| Compound | Case | Functional | Remark | Passivation energy relative to Cl2 molecules (negative if exothermic) with the Fermi level at Ge midgap [eV] | Passivation energy with HCl, releasing 1/2 H2 (negative if exothermic, Fermi level at Ge midgap) [eV] |
|---|---|---|---|---|---|
| Ge dangling bond (Ge_3≡Ge•) with added Cl near the Al2O3/Ge(001) interface | 0.3 Å into the Ge from interface 1, the upper (001) face of Ge against Al2O3 | HSE06 | one site in one model; includes a wider rearrangement of the stack; the site was built around H, so may be tight; a lower structure may be missing; the passivant also bonds to other atoms; not checked against measurements | 0.13 | 1.11 |